According to r2SCAN with semicore states, an In atom (bonded to 5 O at 2.03 to 2.50 Å) in amorphous InGaZnO4 of low density (5.53 g/cm³) (defect-free, quenched sample 6) (remark: such values missed their lab check, which had only other elements; a learned potential made the glass) has a ¹¹⁵In NQCC (C_Q) of 319 MHz.